Calculations on interstitial sulfur diffusion in tetragonal Al3 Ti1 (I4/mmm) (in the fastest direction, within the (001) plane, under 1 bar each of H2S and H2, as if the solution stayed dilute and no compound formed) with PBEsol + harmonic transition-state theory on rescaled r2SCAN geometries and vibrations (remark: not checked against measurements; one saddle of the network is mostly a move of host atoms, with an assumed prefactor) yield a log10 of the permeability in atoms/(m s) (100 °C) of -14.7, a log10 of the permeability in atoms/(m s) (400 °C) of 0.4 and a log10 of the permeability in atoms/(m s) (800 °C) of 7.6.